{"formula": "pair of neutral Sr and Pb atoms in vacuum", "case": "lowest electronic state obtained, classical binary collision, repulsive part of the potential only, energy in the centre-of-mass frame", "xc": "scalar-relativistic CCSD(T)", "remark": "not checked against measurements", "momentum-transfer cross section (at 100 eV) [Å²]": 5.83, "momentum-transfer cross section (at 300 eV) [Å²]": 3.63, "momentum-transfer cross section (at 1000 eV) [Å²]": 2.05, "momentum-transfer cross section (at 3000 eV) [Å²]": 1.12}
{"formula": "H-modified Ru(0001) (4.0 H nm⁻² added to the bare surface)", "case": "recoil ejection of H from the surface, T = 0 K, cell area A = 0.76 nm², outward recoil ⊥ surface, outermost H bound to 3 substrate Ru atoms", "xc": "r²SCAN molecular dynamics", "remark": "not checked against measurements", "outward kinetic energy left to the H once it has escaped (estimated after a recoil of 3.101 eV) [eV]": 0.08, "outward kinetic energy left to the H once it has escaped (estimated after a recoil of 4.529 eV) [eV]": 1.51}
{"formula": "gas-phase reaction ZnCl₂ + HCOOH → Zn(HCOO)Cl + HCl", "xc": "transition-state theory with Eckart tunneling on PBE0-D3(BJ)//ωB97X-D3(BJ)", "remark": "the same calculation in ωB97M-V missed its lab check on rates", "log10 of the rate constant in cm³ molecule⁻¹ s⁻¹ (100 °C, high-pressure limit)": -14.9, "log10 of the rate constant in cm³ molecule⁻¹ s⁻¹ (200 °C, high-pressure limit)": -14.5, "log10 of the rate constant in cm³ molecule⁻¹ s⁻¹ (300 °C, high-pressure limit)": -14.2, "log10 of the rate constant in cm³ molecule⁻¹ s⁻¹ (400 °C, high-pressure limit)": -14.0}
{"formula": "zinc-blende SiGe", "case": "substitutional Hf on the Si site (Hf_Si), alloy with ordered site occupancies, energetically preferred defect structure taken separately for each charge", "xc": "HSE06", "remark": "not checked against measurements", "change in formation energy at a hydrostatic volume change of -1.5% (charge 0) [meV]": 127, "change in formation energy at a hydrostatic volume change of +1.5% (charge 0) [meV]": -123, "change in formation energy at -2% biaxial strain in the (001) plane (charge 0) [meV]": 190, "change in formation energy at +2% biaxial strain in the (001) plane (charge 0) [meV]": -232, "change in formation energy at -1% strain under uniaxial stress along [110] (charge 0) [meV]": 46, "change in formation energy at +1% strain under uniaxial stress along [110] (charge 0) [meV]": -57}
{"formula": "hexagonal La2O3", "sg": "P-3m1", "case": "Na migration by the interstitial mechanism, path: the lowest for long-range travel within one plane, charge +1", "xc": "r²SCAN", "remark": "not checked against measurements", "migration barrier [eV]": 1.62, "migration volume (positive if pressure raises the barrier) [Å³]": 16.3, "slope of the migration barrier with tensile biaxial strain in the (001) plane [meV/%]": 110, "slope of the migration barrier with tensile strain under uniaxial stress along [100] (minimum over orientations) [meV/%]": -9, "slope of the migration barrier with tensile strain under uniaxial stress along [100] (maximum over orientations) [meV/%]": 36}
{"formula": "monoclinic ZrO₂", "case": "substitutional As on the Zr site (As_Zr), charge -1, atom: O with 3 Zr at 2.09 to 2.15 Å and 1 As at 2.64 Å, 2.6 Å from the defect", "xc": "PBEsol ΔSCF on r²SCAN geometries", "remark": "such values missed their lab check", "core-level O 1s binding-energy shift (relative to the same site in the perfect crystal) [eV]": -0.72, "core-level O 1s binding-energy shift (relative to the mean over O's sites in the perfect crystal) [eV]": -0.50}
{"formula": "non-crystalline InGaZnO₄ formed by cooling at 3 kelvin per picosecond", "case": "O atom (bonded to 3 In and 1 Zn; 2.52 Å from the defect) at interstitial H (charge -1; as H on metal; nearest metals Zn at 1.8 Å, In at 2.0 Å, Zn at 2.1 Å, Ga at 3.1 Å and Ga at 3.4 Å)", "xc": "r²SCAN", "remark": "such values missed their lab check; a learned potential made the glass; usually not the lowest form at this charge; includes a lasting rearrangement of the glass", "quadrupole coupling C_Q of ¹⁷O [MHz]": -0.95, "field-gradient asymmetry η": 0.64}
{"formula": "amorphous TiO₂ film surface with an areal OH density of 4.1/nm²", "case": "tricarbonyl(trimethylenemethane)ruthenium adsorbed on a full inhibitor layer of trimethoxy(propyl)silane (bound by Si(nPr)(OMe)3 + H* → SiC5H13O2* + CH4O; 2.0 per nm²), 1.46 nm² of surface per supercell", "xc": "r²SCAN+rVV10", "remark": "not checked against measurements; one patch of a glass that a learned potential made", "molecular adsorption energy (negative if bound) [eV]": -0.66}
{"formula": "N/CoSi₂(110) adlayer system with atomic N on the mixed Co/Si termination", "case": "slab area 1.21 × 10⁻¹⁴ cm² per cell", "xc": "harmonic free energies on optB88-vdW//rev-vdW-DF2", "remark": "not checked against measurements; rough, and ignores reactions; a lower bound, as no denser layer was counted", "equilibrium coverage (200 °C, under 10 Pa of N2) [per nm²]": 4.9}
{"formula": "reaction Rh(CH2CHCHCH2)Cp(g) + 1/4 CH3OH(g) → Rh(s) + CpH(g) + CH2CHCHCH2(g) + 1/4 CO(g)", "xc": "optB88-vdW//rev-vdW-DF2", "remark": "this method missed its lab check, putting depositions too far uphill", "electronic reaction energy [eV]": 0.15, "reaction free energy with each gas at 1 bar (200 °C) [eV]": -0.79, "reaction free energy with each gas at 1 bar (300 °C) [eV]": -0.97, "reaction free energy with each gas at 1 bar (400 °C) [eV]": -1.14}
{"formula": "zinc-blende GaSb", "sg": "F4̄3m", "case": "substitutional Si on the Ga site (Si_Ga), 1×10²⁰ cm⁻³ of defects in the +1 charge state, neglecting phonon-carrier scattering", "xc": "HSE06 (partly with r²SCAN force constants) + T-matrix and Boltzmann transport", "remark": "the same calculation in r2SCAN missed its lab check on dopants that give free carriers; the defect's scattering is probably a little low", "mean phonon-defect scattering rate from the force-constant change alone (0.5 THz) [ns⁻¹]": 0.0031, "mean phonon-defect scattering rate from the force-constant change alone (1 THz) [ns⁻¹]": 0.067, "mean phonon-defect scattering rate from the force-constant change alone (1.5 THz) [ns⁻¹]": 2.4, "mean phonon-defect scattering rate from the force-constant change alone (2 THz) [ns⁻¹]": 15, "mean phonon-defect scattering rate from the force-constant change alone (3 THz) [ns⁻¹]": 6.6}
{"formula": "calcium silicide CaSi₂", "sg": "R3̄m", "case": "off-stoichiometric, +0.2 at.% Si", "xc": "r²SCAN + transition-state theory with r²SCAN vibrations", "remark": "this method missed its lab check on diffusion in compounds; a lower path may exist", "Arrhenius activation energy at 300 °C of the net-transport (not tracer) diffusivity of Si (in the basal plane) [eV]": 1.14, "log10 of the net-transport (not tracer) diffusivity of Si in cm²/s at 100 °C (in the basal plane)": -20.4, "log10 of the net-transport (not tracer) diffusivity of Si in cm²/s at 300 °C (in the basal plane)": -15.2, "log10 of the net-transport (not tracer) diffusivity of Si in cm²/s at 400 °C (in the basal plane)": -13.6, "prefactor of the net-transport (not tracer) diffusivity of Si (in the basal plane) [cm²/s]": 6e-06, "activation volume of the net-transport (not tracer) diffusivity of Si (in the basal plane) [atomic volumes]": -1.23}
{"formula": "bond-breaking step HCOO* → CO₂* + H* on fluorine-precovered iridium (111), 13.6 F nm⁻²", "case": "slab area 1.03 × 10⁻¹⁴ cm² per cell", "xc": "harmonic transition-state theory on optB88-vdW//rev-vdW-DF2", "remark": "the same calculation in rev-vdW-DF2 missed its lab check on clean surfaces' barriers; the barrier may be too high, as the path starts above the reactants' lowest state; the saddle is mainly another motion than the bond's breaking", "log10 of the forward rate constant in s⁻¹ (200 °C)": -6.4, "log10 of the forward rate constant in s⁻¹ (300 °C)": -2.7, "log10 of the forward rate constant in s⁻¹ (400 °C)": -0.1, "log10 of the backward rate constant in s⁻¹ (300 °C, per site at unit coverages)": -2.5}
{"formula": "bixbyite In2O3", "sg": "Ia-3", "case": "Br on O's site, charge +1", "xc": "r²SCAN", "remark": "such values missed their lab check", "initial-state O 1s binding-energy shift from the perfect crystal (one atom 3.4 Å from the defect's centre, the lower in value of 2 sorts there) [eV]": 0.32, "initial-state O 1s binding-energy shift from the perfect crystal (one atom 3.4 Å from the defect's centre, the higher in value of 2 sorts there) [eV]": 0.47, "initial-state O 1s binding-energy shift from the perfect crystal (mean over 2 atoms 3.6 Å from the defect's centre) [eV]": 0.42, "initial-state O 1s binding-energy shift from the perfect crystal (one atom 4.4 Å from the defect's centre, the lower in value of 2 sorts there) [eV]": 0.48, "initial-state O 1s binding-energy shift from the perfect crystal (one atom 4.4 Å from the defect's centre, the higher in value of 2 sorts there) [eV]": 0.61, "initial-state O 1s binding-energy shift from the perfect crystal (one atom 4.6 Å from the defect's centre) [eV]": 0.55}
{"formula": "Os", "sg": "P63/mmc", "case": "neutral Os vacancy", "xc": "RPBE on rescaled r²SCAN geometries", "remark": "not checked against measurements", "defect formation energy [eV]": 3.13}
{"formula": "adsorbed Mo(HCl)NCl₄ on β-phase Mo₂N(001) with a mixed Mo–N termination", "xc": "rev-vdW-DF2", "shortest bond from adsorbate Mo to surface Mo [Å]": 2.67, "shortest bond from adsorbate Cl to surface Mo [Å]": 2.44, "shortest bond from adsorbate N to surface Mo [Å]": 2.11, "longest Mo-Cl bond length within the adsorbate [Å]": 2.73, "Cl-H bond length within the adsorbate [Å]": 1.30, "Mo-N bond length within the adsorbate [Å]": 2.01}